| Compound | Space group | Functional | MLIP formation energy [eV/atom] | Energy in excess of the mixture or the other attempt from a machine-learned interatomic potential [meV atom⁻¹] | MLIP pressure at the DFT cell [GPa] |
|---|---|---|---|---|---|
| monoclinic NiSeS | P2/m | the learned potential PET-OMATPES (at r2SCAN's structures) | -0.297 | 50 | 0.1 |
| hexagonal Ru3TmB2 | P6/mmm | the learned potential PET-OMat (at r2SCAN's structures) | -0.462 | 10 | 3.2 |
| orthorhombic Rh4Y4Si7 | Cmcm | the learned potential PET-MAD (at r2SCAN's structures) | -1.036 | 41 | -0.2 |
| Sr2MgWO6 | P21/c | the learned potential PET-OMATPES (at r2SCAN's structures) | -3.065 | -58 | 1 |